Relaxed structures from a DFT study of these cases:
- the reaction Ni(acnac)* + Cl* + Hacnac(g) → Ni(acnac)2* + HCl(g) (acnac = 4-iminopent-2-en-2-olate) at a top Ni atom (originally bonded to 5 Cl) on NiCl2(10-14)
- the reaction Ni(acnac)2* → Ni vacancy + Ni(acnac)2(g) (acnac = 4-iminopent-2-en-2-olate) at a top Ni atom (originally bonded to 5 Cl) on NiCl2(10-14)
- the reaction Ni* + 2 Cl* → Ni vacancy + NiCl2(g) at a top Ni atom (originally bonded to 5 Cl) on NiCl2(10-14)
- the reaction Ni* + 2 Cl* + 2 Hacnac(g) → Ni vacancy + Ni(acnac)2(g) + 2 HCl(g) (acnac = 4-iminopent-2-en-2-olate) at a top Ni atom (originally bonded to 5 Cl) on NiCl2(10-14)
- the etch reaction NiCl2(s) + 2 Hacnac(g) → Ni(acnac)2(g) + 2 HCl(g) (acnac = 4-iminopent-2-en-2-olate) of bulk NiCl2 (R-3m)
- a top Ni atom (originally bonded to 5 Cl) carrying 1 acnac (the surface has 1 Cl fewer; acnac = 4-iminopent-2-en-2-olate) on NiCl2(10-14)
- a top Ni atom (originally bonded to 5 Cl) carrying 2 acnac (the surface has 2 Cl fewer; acnac = 4-iminopent-2-en-2-olate) on NiCl2(10-14)

They can include metastable forms and reference structures, such as a clean host or a free molecule. Learned potentials proposed many of the starting structures, and made any amorphous part.

A slab (C10Cl46H16N2Ni24O2, net moment 48 μB), relaxed in r2SCAN+rVV10 with the first 18 atoms held:
100
Lattice="12.4831 0 0 -4.6805 11.5724 0 0 0 27.5" pbc="T T F"
Cl 9.55 1.821 6
Cl 6.689 3.749 6
Cl 3.828 5.678 6
Cl 0.968 7.607 6
Cl -1.893 9.536 6
Cl 7.73 11.464 6
Cl 4.924 1.132 6.312
Cl 2.064 3.06 6.312
Cl -0.797 4.989 6.312
Cl 8.825 6.918 6.312
Cl 5.965 8.847 6.312
Cl 3.104 10.775 6.312
Ni 7.295 1.563 6.384
Ni 4.435 3.492 6.384
Ni 1.574 5.42 6.384
Ni -1.287 7.349 6.384
Ni 8.336 9.278 6.384
Ni 5.475 11.207 6.384
Ni 4.861 1.046 8.719
Cl 7.226 1.459 8.705
Ni 2 2.969 8.736
Cl 4.37 3.38 8.702
Ni -0.854 4.893 8.723
Cl 1.506 5.312 8.697
Ni 8.769 6.833 8.713
Cl -1.36 7.245 8.694
Cl 3.559 8.369 8.735
Ni 5.916 8.767 8.714
Cl 8.262 9.186 8.699
Cl 0.7 10.287 8.748
Ni 3.052 10.7 8.705
Cl 5.404 11.11 8.706
Cl 2.512 0.643 8.792
Cl -0.344 2.567 8.808
Cl 9.279 4.491 8.775
Cl 6.42 6.434 8.764
Cl 4.85 0.962 11.116
Cl 2.001 2.929 11.119
Cl -0.883 4.884 11.093
Cl 4.037 5.952 11.134
Cl 8.723 6.811 11.083
Cl 1.149 7.861 11.13
Ni 3.511 8.272 11.099
Cl 5.856 8.706 11.109
Ni 0.629 10.198 11.12
Cl 3.001 10.616 11.119
Ni 2.454 0.592 11.199
Ni -0.368 2.55 11.236
Ni 9.257 4.466 11.165
Ni 6.396 6.373 11.163
Cl -1.718 9.81 11.179
Cl 6.903 4.038 11.253
Cl 0.103 0.225 11.358
Cl 9.761 2.119 11.361
H 7.342 1.253 13.274
Ni 3.979 5.859 13.442
Ni 1.062 7.729 13.441
H 5.316 11.259 13.389
Cl 9.214 4.617 13.503
Cl 3.453 8.182 13.5
Ni -1.822 9.727 13.498
Cl 0.626 10.074 13.534
Cl 2.551 0.512 13.561
Cl -0.336 2.675 13.581
Ni 6.961 3.972 13.628
Cl 6.324 6.339 13.59
Ni 0.055 0.287 13.839
Ni 9.796 2.227 13.816
Cl 4.616 3.707 13.787
N 7.772 1.938 13.895
Cl 1.723 5.576 13.865
Cl -1.184 7.524 13.889
Cl 8.443 9.517 13.955
N 10.54 0.142 14.122
H 5.272 1.125 14.34
H 3.45 10.85 14.55
C 7.056 2.127 15.015
C 5.799 1.36 15.261
C 5.395 11.368 15.346
C 4.023 10.774 15.472
H 6.078 0.416 15.738
O 0.434 0.588 15.728
O 9.845 2.802 15.702
H 4.105 9.717 15.731
H 5.128 1.896 15.928
C 7.496 3.051 15.988
C 8.863 3.299 16.306
H 3.479 11.266 16.279
C 6.089 11.559 16.53
C 12.11 0.394 16.672
H 6.767 3.349 16.73
H 9.55 5.135 17.071
H 5.546 11.357 17.444
C 9.18 4.187 17.472
C 0.179 0.613 18.054
H 0.473 1.66 18.147
H 9.989 3.747 18.055
H 8.317 4.385 18.103
H 1.083 0.014 18.177
H 11.948 0.367 18.837

A slab (C10Cl46H16N2Ni24O2, net moment 48 μB), relaxed in r2SCAN+rVV10 with the first 18 atoms held:
100
Lattice="12.4831 0 0 -4.6805 11.5724 0 0 0 27.5" pbc="T T F"
Cl 9.55 1.821 6
Cl 6.689 3.749 6
Cl 3.828 5.678 6
Cl 0.968 7.607 6
Cl -1.893 9.536 6
Cl 7.73 11.464 6
Cl 4.924 1.132 6.312
Cl 2.064 3.06 6.312
Cl -0.797 4.989 6.312
Cl 8.825 6.918 6.312
Cl 5.965 8.847 6.312
Cl 3.104 10.775 6.312
Ni 7.295 1.563 6.384
Ni 4.435 3.492 6.384
Ni 1.574 5.42 6.384
Ni -1.287 7.349 6.384
Ni 8.336 9.278 6.384
Ni 5.475 11.207 6.384
Ni 4.861 1.045 8.719
Cl 7.228 1.458 8.705
Ni 2 2.969 8.736
Cl 4.369 3.379 8.702
Ni -0.855 4.894 8.721
Cl 1.508 5.313 8.697
Ni 8.768 6.832 8.714
Cl -1.36 7.246 8.693
Cl 3.558 8.369 8.738
Ni 5.915 8.766 8.716
Cl 8.262 9.183 8.699
Cl 0.699 10.287 8.749
Ni 3.052 10.699 8.707
Cl 5.405 11.108 8.706
Cl 2.509 0.642 8.794
Cl -0.345 2.569 8.806
Cl 9.276 4.494 8.77
Cl 6.418 6.434 8.768
Cl 4.849 0.962 11.115
Cl 1.997 2.93 11.118
Cl -0.884 4.887 11.089
Cl 4.039 5.953 11.139
Cl 8.723 6.81 11.085
Cl 1.152 7.861 11.135
Ni 3.513 8.273 11.103
Cl 5.856 8.706 11.112
Ni 0.63 10.198 11.122
Cl 3.002 10.617 11.121
Ni 2.454 0.591 11.199
Ni -0.369 2.552 11.235
Ni 9.256 4.466 11.158
Ni 6.397 6.372 11.169
Cl -1.716 9.807 11.184
Cl 6.901 4.038 11.255
Cl 0.102 0.225 11.361
Cl 9.763 2.12 11.356
H 7.347 1.237 13.275
Ni 3.978 5.86 13.447
Ni 1.058 7.73 13.445
H 5.301 11.274 13.389
Cl 9.216 4.613 13.494
Cl 3.454 8.183 13.505
Ni -1.827 9.729 13.502
Cl 0.626 10.074 13.536
Cl 2.552 0.515 13.559
Cl -0.337 2.681 13.583
Ni 6.959 3.972 13.636
Cl 6.324 6.335 13.6
Ni 0.048 0.294 13.834
Ni 9.795 2.23 13.815
Cl 4.606 3.704 13.783
N 7.77 1.93 13.89
Cl 1.72 5.578 13.867
Cl -1.188 7.526 13.898
Cl 8.438 9.523 13.961
N 10.528 0.155 14.12
H 5.273 1.107 14.341
H 3.443 10.849 14.551
C 7.047 2.135 15.001
C 5.796 1.364 15.259
C 5.387 11.374 15.344
C 4.016 10.78 15.473
O 0.429 0.594 15.722
O 9.823 2.817 15.705
H 4.097 9.725 15.74
H 6.08 0.431 15.754
H 5.118 1.907 15.913
C 7.473 3.093 15.949
C 8.839 3.347 16.276
H 3.472 11.277 16.278
C 6.088 11.555 16.526
C 12.109 0.389 16.667
H 6.737 3.408 16.677
H 9.488 5.227 16.952
C 9.145 4.289 17.4
H 5.55 11.339 17.441
C 0.189 0.581 18.048
H 9.97 3.896 17.993
H 8.282 4.497 18.029
H 0.55 1.607 18.139
H -3.627 11.498 18.174
H 11.944 0.381 18.832

A slab (C10Cl46H16N2Ni24O2, net moment 48 μB), relaxed in r2SCAN+rVV10 with the first 18 atoms held:
100
Lattice="12.4831 0 0 -4.6805 11.5724 0 0 0 27.5" pbc="T T F"
Cl 9.55 1.821 6
Cl 6.689 3.749 6
Cl 3.828 5.678 6
Cl 0.968 7.607 6
Cl -1.893 9.536 6
Cl 7.73 11.464 6
Cl 4.924 1.132 6.312
Cl 2.064 3.06 6.312
Cl -0.797 4.989 6.312
Cl 8.825 6.918 6.312
Cl 5.965 8.847 6.312
Cl 3.104 10.775 6.312
Ni 7.295 1.563 6.384
Ni 4.435 3.492 6.384
Ni 1.574 5.42 6.384
Ni -1.287 7.349 6.384
Ni 8.336 9.278 6.384
Ni 5.475 11.207 6.384
Ni 4.861 1.049 8.719
Cl 7.231 1.461 8.703
Ni 2 2.976 8.737
Cl 4.371 3.384 8.699
Ni -0.851 4.903 8.731
Cl 1.509 5.317 8.696
Ni 8.775 6.835 8.713
Cl -1.355 7.252 8.693
Cl 3.557 8.361 8.723
Ni 5.915 8.769 8.707
Cl 8.266 9.186 8.698
Cl 0.691 10.291 8.747
Ni 3.05 10.697 8.706
Cl 5.407 11.111 8.705
Cl 2.499 0.652 8.806
Cl -0.354 2.576 8.842
Cl 9.287 4.494 8.808
Cl 6.425 6.427 8.759
Cl 4.859 0.982 11.104
Cl 2.018 2.962 11.117
Cl -0.867 4.924 11.107
Ni 6.401 6.388 11.143
Cl 8.728 6.833 11.083
Cl 1.149 7.868 11.138
Ni 3.512 8.278 11.084
Cl 5.855 8.71 11.089
Ni 0.65 10.219 11.124
Cl 3.005 10.612 11.097
Ni 2.477 0.625 11.213
Ni 9.285 4.501 11.21
Cl 4.049 5.937 11.154
Cl -1.707 9.841 11.214
Ni -0.352 2.587 11.268
Cl 6.934 4.039 11.283
Cl 0.13 0.277 11.46
Cl 9.773 2.178 11.526
Ni 4.003 5.88 13.467
Ni 1.083 7.756 13.451
Cl 3.455 8.185 13.475
Ni -1.764 9.776 13.53
Cl 0.659 10.106 13.541
Cl 2.651 0.587 13.594
Cl -0.228 2.779 13.609
Ni 6.991 4.076 13.603
Cl 9.243 4.721 13.578
Cl 6.343 6.408 13.561
Cl 1.752 5.597 13.913
Cl -1.156 7.562 13.92
Ni 0.203 0.428 13.96
Ni 9.893 2.403 13.974
Cl 4.709 3.754 13.952
Cl 8.508 9.621 14.041
O 7.822 2.275 14.244
O 10.675 0.381 14.306
H 5.549 1.275 14.455
H 3.631 11.193 14.474
H 4.233 9.739 15.263
C 4.171 10.824 15.346
C 7.313 2.007 15.432
C 5.565 11.367 15.39
C 5.977 1.325 15.451
H 6.11 0.302 15.813
N 0.53 0.658 15.875
N 10.134 2.832 15.858
H 5.277 1.83 16.117
H 11.059 3.132 16.148
H 1.434 0.99 16.194
H 3.623 11.055 16.258
C 7.945 2.26 16.627
C 6.29 11.208 16.553
C 12.27 0.141 16.809
C 9.285 2.707 16.828
H 5.79 10.703 17.37
H 7.38 2.025 17.522
C 0.299 0.039 18.219
C 9.7 2.982 18.245
H 1.224 0.599 18.349
H 10.735 3.317 18.3
H -4.186 10.562 18.456
H 9.055 3.743 18.69
H 9.59 2.075 18.843
H 12.041 0.399 18.935

A slab (C10Cl46H16N2Ni24O2, net moment 46 μB), relaxed in r2SCAN+rVV10 with the first 18 atoms held:
100
Lattice="12.4831 0 0 -4.6805 11.5724 0 0 0 27.5" pbc="T T F"
Cl 9.55 1.821 6
Cl 6.689 3.749 6
Cl 3.828 5.678 6
Cl 0.968 7.607 6
Cl -1.893 9.536 6
Cl 7.73 11.464 6
Cl 4.924 1.132 6.312
Cl 2.064 3.06 6.312
Cl -0.797 4.989 6.312
Cl 8.825 6.918 6.312
Cl 5.965 8.847 6.312
Cl 3.104 10.775 6.312
Ni 7.295 1.563 6.384
Ni 4.435 3.492 6.384
Ni 1.574 5.42 6.384
Ni -1.287 7.349 6.384
Ni 8.336 9.278 6.384
Ni 5.475 11.207 6.384
Ni 4.878 1.052 8.695
Cl 7.229 1.461 8.701
Ni 1.998 2.984 8.731
Cl 4.37 3.387 8.706
Cl 1.512 5.319 8.703
Ni 8.775 6.832 8.732
Cl -1.345 7.254 8.699
Ni 5.909 8.761 8.703
Cl 8.262 9.187 8.692
Cl 0.692 10.278 8.743
Ni 3.052 10.69 8.691
Cl 5.402 11.109 8.695
Cl 2.521 0.643 8.758
Cl -0.338 2.584 8.817
Cl 9.278 4.524 8.839
Ni -0.862 4.905 8.759
Cl 6.416 6.424 8.804
Cl 3.551 8.346 8.752
Ni 2.522 0.607 11.12
Cl 4.862 0.975 11.083
Cl 1.991 2.906 11.128
Cl -0.833 4.884 11.149
Cl 8.749 6.871 11.092
Ni 3.524 8.307 11.131
Cl 5.85 8.769 11.076
Ni 0.662 10.212 11.111
Cl 3.001 10.62 11.069
Ni -0.426 2.542 11.248
Ni 6.424 6.432 11.197
Cl 1.162 7.876 11.208
Cl -1.694 9.818 11.215
Cl 0.171 0.161 11.252
Cl 9.773 2.199 11.292
Ni 9.27 4.489 11.309
Cl 4.042 5.993 11.298
Cl 6.905 4.147 11.552
H 7.329 1.858 12.76
H 7.272 0.23 13.424
Ni 0.414 0.25 13.52
Cl 6.373 6.715 13.549
Ni 1.115 7.809 13.525
Ni -1.697 9.748 13.529
Cl 2.68 0.567 13.583
Cl 9.337 4.823 13.608
Ni 4.054 6.057 13.617
Cl 3.465 8.371 13.586
Cl 0.624 10.129 13.566
C 7.115 1.275 13.659
Cl -0.304 2.327 13.666
H 6.072 1.455 13.928
Cl 1.791 5.692 14.036
Cl -1.141 7.579 14.012
Ni 7.093 4.548 14.149
Cl 8.512 9.657 14.081
Cl 4.798 4.066 14.425
C 8.024 1.709 14.741
H 4.45 11.487 14.75
C 9.055 0.906 15.176
O 7.78 2.893 15.226
H 6.47 11.062 15.814
H 6.095 7.787 16.044
C 10.048 1.32 16.082
O 7.525 5.118 16.147
Ni 8.915 3.89 16.316
C 11.108 0.34 16.494
H 12.089 0.819 16.528
H 5.339 6.237 16.459
N 10.094 2.532 16.58
C 7.456 6.281 16.737
C 6.113 6.949 16.743
H -1.445 4.816 17.136
N 10.056 5.065 17.106
H -1.307 7.911 17.069
H 10.883 2.688 17.196
C 8.53 6.879 17.35
C 9.823 6.314 17.419
H 6.212 11.524 17.493
H 5.898 7.338 17.739
H 8.384 7.863 17.775
C -1.525 7.187 17.858
H -0.621 6.611 18.052
H -1.793 7.745 18.756

A slab (C10Cl46H16N2Ni24O2, net moment 46 μB), relaxed in r2SCAN+rVV10 with the first 18 atoms held:
100
Lattice="12.4831 0 0 -4.6805 11.5724 0 0 0 27.5" pbc="T T F"
Cl 9.55 1.821 6
Cl 6.689 3.749 6
Cl 3.828 5.678 6
Cl 0.968 7.607 6
Cl -1.893 9.536 6
Cl 7.73 11.464 6
Cl 4.924 1.132 6.312
Cl 2.064 3.06 6.312
Cl -0.797 4.989 6.312
Cl 8.825 6.918 6.312
Cl 5.965 8.847 6.312
Cl 3.104 10.775 6.312
Ni 7.295 1.563 6.384
Ni 4.435 3.492 6.384
Ni 1.574 5.42 6.384
Ni -1.287 7.349 6.384
Ni 8.336 9.278 6.384
Ni 5.475 11.207 6.384
Ni 4.876 1.05 8.694
Cl 7.227 1.46 8.701
Ni 1.997 2.984 8.732
Cl 4.369 3.387 8.706
Cl 1.51 5.318 8.704
Ni 8.776 6.826 8.74
Cl -1.351 7.251 8.702
Cl 3.554 8.34 8.733
Ni 5.91 8.755 8.7
Cl 8.259 9.181 8.694
Cl 0.688 10.277 8.73
Ni 3.049 10.687 8.684
Cl 5.4 11.105 8.696
Cl 2.519 0.645 8.756
Cl -0.336 2.585 8.817
Ni -0.863 4.902 8.764
Cl 6.422 6.415 8.801
Cl 9.28 4.519 8.85
Ni 2.52 0.606 11.117
Cl 4.86 0.968 11.08
Cl 1.991 2.907 11.129
Cl 8.741 6.854 11.109
Ni 3.517 8.296 11.11
Cl 5.844 8.755 11.072
Ni 0.653 10.204 11.098
Cl 2.994 10.606 11.053
Cl -0.837 4.884 11.16
Ni 6.417 6.416 11.191
Cl 1.157 7.867 11.174
Cl -1.704 9.815 11.196
Cl 0.169 0.16 11.25
Cl 9.782 2.19 11.291
Ni -0.42 2.54 11.252
Ni 9.277 4.477 11.333
Cl 4.038 5.982 11.256
Cl 6.913 4.113 11.548
H 7.439 1.698 12.761
H 7.431 0.093 13.484
Ni 0.407 0.252 13.521
Ni 1.089 7.789 13.489
Ni -1.718 9.731 13.508
Cl 2.676 0.554 13.576
Ni 4.024 6.035 13.57
Cl 6.341 6.677 13.55
Cl 3.446 8.349 13.562
Cl 0.605 10.105 13.55
C 7.201 1.135 13.669
Cl -0.303 2.331 13.663
Cl 9.306 4.766 13.658
H 6.137 1.264 13.87
Cl -1.17 7.549 13.933
Cl 1.773 5.672 13.986
Ni 7.057 4.475 14.054
Cl 8.49 9.657 14.077
Cl 4.732 3.977 14.261
C 8.018 1.661 14.784
H 9.302 -0.001 14.853
O 7.614 2.821 15.241
C 9.109 0.982 15.262
H 6.718 11.442 15.896
C 10.047 1.525 16.171
H 5.672 7.909 16.232
H 6.153 4.541 16.303
N 7.059 5.005 16.293
H 4.867 6.331 16.345
Ni 8.56 3.917 16.387
C 11.204 0.673 16.609
N 9.933 2.737 16.636
H -0.374 1.269 16.733
C 6.998 6.285 16.66
C 5.659 6.954 16.762
H -1.176 7.159 16.9
C 8.145 7.005 16.982
H 8.063 8.075 17.112
H 10.698 3.068 17.213
O 9.595 5.142 17.259
C 9.371 6.401 17.272
H 10.969 0.204 17.569
C -1.937 7.234 17.68
H 5.422 7.158 17.809
H -2.204 8.28 17.814
H -1.506 6.84 18.601

A slab (C10Cl46H16N2Ni24O2, net moment 46 μB), relaxed in r2SCAN+rVV10 with the first 18 atoms held:
100
Lattice="12.4831 0 0 -4.6805 11.5724 0 0 0 27.5" pbc="T T F"
Cl 9.55 1.821 6
Cl 6.689 3.749 6
Cl 3.828 5.678 6
Cl 0.968 7.607 6
Cl -1.893 9.536 6
Cl 7.73 11.464 6
Cl 4.924 1.132 6.312
Cl 2.064 3.06 6.312
Cl -0.797 4.989 6.312
Cl 8.825 6.918 6.312
Cl 5.965 8.847 6.312
Cl 3.104 10.775 6.312
Ni 7.295 1.563 6.384
Ni 4.435 3.492 6.384
Ni 1.574 5.42 6.384
Ni -1.287 7.349 6.384
Ni 8.336 9.278 6.384
Ni 5.475 11.207 6.384
Cl 2.524 0.642 8.748
Ni 4.878 1.056 8.698
Cl 7.227 1.465 8.699
Ni 1.991 2.979 8.729
Cl 4.362 3.389 8.704
Ni -0.87 4.889 8.748
Cl 1.501 5.314 8.704
Ni 8.765 6.818 8.729
Cl -1.358 7.241 8.702
Cl 3.553 8.355 8.748
Ni 5.91 8.756 8.706
Cl 8.261 9.172 8.696
Cl 0.702 10.286 8.735
Ni 3.058 10.699 8.704
Cl 5.407 11.101 8.698
Cl -0.34 2.569 8.796
Cl 9.266 4.508 8.792
Cl 6.407 6.417 8.786
Ni 2.518 0.604 11.108
Cl 4.856 0.986 11.085
Cl 1.958 2.896 11.129
Cl -0.877 4.843 11.138
Cl 8.718 6.808 11.098
Ni 3.515 8.303 11.119
Cl 5.852 8.73 11.093
Ni 0.671 10.225 11.1
Cl 3.007 10.628 11.094
Cl 0.167 0.13 11.23
Cl 9.747 2.125 11.195
Ni -0.462 2.497 11.222
Ni 9.23 4.402 11.227
Cl 4.021 5.971 11.236
Ni 6.395 6.389 11.179
Cl 1.157 7.876 11.17
Cl -1.688 9.82 11.192
Cl 6.845 4.071 11.443
Ni 0.379 0.201 13.506
Cl 9.221 4.578 13.523
Ni 1.108 7.8 13.477
Ni -1.678 9.764 13.503
Cl 0.659 10.166 13.516
Cl 2.642 0.565 13.562
Ni 3.996 5.961 13.552
Cl 6.318 6.577 13.584
Cl 3.446 8.287 13.56
Cl -0.407 2.251 13.662
Ni 6.995 4.349 13.902
Cl -1.143 7.585 13.943
Cl 1.74 5.642 13.963
Cl 8.532 9.618 14.054
Cl 4.707 3.862 14.151
H 5.41 10.366 14.799
C 5.081 10.411 15.842
H 4.249 0.752 15.942
O 9.194 1.103 15.904
N 6.625 1.843 16.029
Ni 8.257 2.66 15.999
O 7.35 4.292 15.969
H -0.665 5.813 15.99
C 4.04 11.481 15.985
H 5.813 2.45 16.056
H 10.697 2.854 16.058
H 4.698 9.43 16.115
C 6.373 0.568 16.211
C 2.707 11.166 16.177
N 9.898 3.443 16.276
H 7.027 7.387 16.334
H 2.43 10.126 16.272
H 0.116 10.676 16.314
C 4.961 0.16 16.519
C 7.815 5.397 16.541
H 5.801 6.11 16.468
H 5.951 10.656 16.454
C 10.165 4.656 16.641
H -0.203 4.273 16.726
C -0.9 5.107 16.79
C 6.775 6.443 16.82
C 9.12 5.597 16.878
H 9.387 6.554 17.306
H 4.762 0.333 17.58
H -0.76 5.628 17.74
H 6.716 6.624 17.895

A slab (C10Cl46H16N2Ni24O2, net moment 48 μB), relaxed in r2SCAN+rVV10 with the first 18 atoms held:
100
Lattice="12.4831 0 0 -4.6805 11.5724 0 0 0 27.5" pbc="T T F"
Cl 9.55 1.821 6
Cl 6.689 3.749 6
Cl 3.828 5.678 6
Cl 0.968 7.607 6
Cl -1.893 9.536 6
Cl 7.73 11.464 6
Cl 4.924 1.132 6.312
Cl 2.064 3.06 6.312
Cl -0.797 4.989 6.312
Cl 8.825 6.918 6.312
Cl 5.965 8.847 6.312
Cl 3.104 10.775 6.312
Ni 7.295 1.563 6.384
Ni 4.435 3.492 6.384
Ni 1.574 5.42 6.384
Ni -1.287 7.349 6.384
Ni 8.336 9.278 6.384
Ni 5.475 11.207 6.384
Ni 4.861 1.047 8.719
Cl 7.227 1.46 8.704
Ni 2 2.971 8.736
Cl 4.369 3.381 8.702
Ni -0.855 4.895 8.722
Cl 1.507 5.314 8.696
Ni 8.768 6.831 8.717
Cl -1.36 7.246 8.694
Cl 3.559 8.37 8.739
Ni 5.914 8.766 8.718
Cl 8.26 9.18 8.702
Cl 0.7 10.288 8.746
Ni 3.052 10.701 8.706
Cl 5.405 11.109 8.706
Cl 2.51 0.644 8.795
Cl -0.345 2.57 8.807
Cl 9.276 4.495 8.772
Cl 6.417 6.433 8.773
Cl 4.85 0.963 11.114
Cl 1.998 2.934 11.118
Cl -0.883 4.887 11.091
Cl 4.037 5.951 11.14
Cl 8.722 6.808 11.089
Cl 1.152 7.863 11.134
Ni 3.512 8.273 11.103
Cl 5.853 8.708 11.117
Ni 0.632 10.2 11.12
Cl 3 10.62 11.12
Ni 2.455 0.594 11.2
Ni -0.366 2.553 11.236
Ni 9.255 4.466 11.163
Ni 6.395 6.371 11.169
Cl -1.712 9.807 11.184
Cl 6.902 4.035 11.26
Cl 0.104 0.227 11.365
Cl 9.765 2.122 11.362
H 7.35 1.231 13.28
Ni 3.973 5.858 13.445
Ni 1.06 7.732 13.446
H 5.302 11.268 13.402
Cl 9.216 4.612 13.499
Cl 3.45 8.183 13.504
Ni -1.826 9.733 13.5
Cl 0.629 10.075 13.538
Cl 2.554 0.517 13.56
Cl -0.335 2.681 13.587
Ni 6.957 3.974 13.645
Cl 6.323 6.336 13.598
Ni 0.048 0.298 13.842
Ni 9.794 2.23 13.821
Cl 4.606 3.705 13.786
N 7.772 1.925 13.895
Cl 1.715 5.58 13.873
Cl -1.186 7.529 13.887
Cl 8.438 9.531 13.967
N 10.526 0.158 14.13
H 5.268 1.11 14.344
H 3.439 10.854 14.574
C 7.044 2.135 15.001
C 5.795 1.362 15.261
C 5.387 11.384 15.357
C 4.024 10.771 15.488
H 6.084 0.427 15.749
O 0.431 0.602 15.73
O 9.82 2.823 15.712
H 4.123 9.71 15.725
H 5.12 1.901 15.922
C 7.468 3.099 15.947
C 8.833 3.345 16.284
H 3.482 11.239 16.311
C 10.764 0.012 16.537
C 12.105 0.419 16.675
H 6.73 3.411 16.674
H 9.489 5.213 16.993
C 9.132 4.272 17.423
H 5.543 11.385 17.454
H 9.944 3.864 18.024
H 8.262 4.48 18.043
C 0.18 0.629 18.056
H 0.647 1.613 18.1
H -3.715 11.464 18.237
H 11.906 0.545 18.833

A slab (C10Cl46H16N2Ni24O2, net moment 48 μB), relaxed in r2SCAN+rVV10 with the first 18 atoms held:
100
Lattice="12.4831 0 0 -4.6805 11.5724 0 0 0 27.5" pbc="T T F"
Cl 9.55 1.821 6
Cl 6.689 3.749 6
Cl 3.828 5.678 6
Cl 0.968 7.607 6
Cl -1.893 9.536 6
Cl 7.73 11.464 6
Cl 4.924 1.132 6.312
Cl 2.064 3.06 6.312
Cl -0.797 4.989 6.312
Cl 8.825 6.918 6.312
Cl 5.965 8.847 6.312
Cl 3.104 10.775 6.312
Ni 7.295 1.563 6.384
Ni 4.435 3.492 6.384
Ni 1.574 5.42 6.384
Ni -1.287 7.349 6.384
Ni 8.336 9.278 6.384
Ni 5.475 11.207 6.384
Ni 4.87 1.055 8.706
Cl 7.233 1.461 8.705
Ni 2.006 2.983 8.713
Cl 4.378 3.389 8.698
Ni -0.856 4.91 8.73
Cl 1.513 5.32 8.693
Ni 8.767 6.827 8.738
Cl -1.358 7.251 8.695
Ni 5.91 8.756 8.723
Cl 8.261 9.177 8.699
Cl 0.693 10.291 8.722
Ni 3.052 10.695 8.706
Cl 5.405 11.107 8.704
Cl 2.507 0.652 8.759
Cl -0.357 2.582 8.807
Cl 9.282 4.498 8.837
Cl 6.423 6.423 8.806
Cl 3.555 8.36 8.752
Ni 2.475 0.614 11.143
Cl 4.837 0.976 11.091
Cl 2.024 2.939 11.082
Cl -0.835 4.904 11.106
Cl 8.743 6.835 11.115
Cl 1.138 7.871 11.137
Ni 3.507 8.283 11.13
Cl 5.847 8.726 11.11
Cl -1.745 9.837 11.149
Ni 0.627 10.21 11.081
Cl 2.986 10.624 11.103
Ni -0.344 2.586 11.208
Cl 4.031 5.958 11.212
Ni 6.402 6.38 11.219
Cl 0.099 0.231 11.279
Ni 9.289 4.503 11.264
Cl 6.96 4.062 11.414
Cl 9.799 2.163 11.518
H 7.604 1.517 13.419
Ni 4.01 5.866 13.533
Ni 1.063 7.763 13.45
Cl 3.401 8.25 13.54
Ni -1.786 9.769 13.463
Cl 0.563 10.13 13.466
Ni 0.107 0.301 13.603
Cl 2.515 0.564 13.559
Cl -0.124 2.633 13.569
Cl 9.398 4.691 13.602
Cl 6.309 6.473 13.586
Ni 7.062 4.082 13.883
Cl 1.724 5.617 13.926
Cl -1.193 7.578 13.903
Cl 8.459 9.637 13.944
Ni 9.962 2.384 13.989
Cl 4.667 3.74 14.025
O 10.61 0.412 14.247
N 7.718 2.18 14.185
H 5.816 9.507 14.46
H 3.115 11.181 14.57
C 7.329 0.094 15.428
C 7.436 1.585 15.364
H 1.593 11.394 15.436
C 5.855 11.416 15.437
C 5.731 9.92 15.46
O 7.202 4.516 15.786
N 10.314 2.781 15.86
H 4.75 9.648 15.858
H 10.309 3.756 16.143
H 6.486 9.463 16.099
H 3.093 11.288 16.347
C 10.533 0.53 16.629
C 7.229 2.273 16.555
C 7.148 3.666 16.716
C 10.508 1.943 16.827
H 7.101 1.67 17.444
H 5.836 11.493 17.525
C 6.955 4.233 18.097
C 10.663 2.43 18.239
H 5.951 4.659 18.161
H 10.673 3.518 18.287
H 7.66 5.051 18.251
H 11.583 2.043 18.681
H 9.832 2.061 18.846
H 7.074 3.485 18.879
